Computed values

Crystal, Symmetry, Theory, Remark, Result
Cd3ZnS4, P-43m, DFT-r2SCAN, signs depend on the cell's orientation, piezoelectric coefficient d14 8.9 pC/N
Ba2Ca2SbAsO, "I4mm, no. 107", r2SCAN+rVV10 and r2SCAN, signs depend on the cell's orientation, piezoelectric coefficient d15 0.2 pC/N; piezoelectric coefficient d31 -2.2 pC/N; piezoelectric coefficient d33 5.2 pC/N
Hg2BeTe3, "Cmc21, no. 36", r2SCAN+rVV10 and r2SCAN, signs depend on the cell's orientation, piezoelectric coefficient d15 -8.4 pC/N; piezoelectric coefficient d24 -8.5 pC/N; piezoelectric coefficient d31 -0.2 pC/N; piezoelectric coefficient d32 -1.4 pC/N; piezoelectric coefficient d33 0.7 pC/N
FeTiO3, "Cc, no. 9", r2SCAN+U and HSE06, signs depend on the cell's orientation, piezoelectric coefficient d31 -0.4 pC/N; piezoelectric coefficient d32 0.5 pC/N; piezoelectric coefficient d33 8.6 pC/N; piezoelectric coefficient d35 2.0 pC/N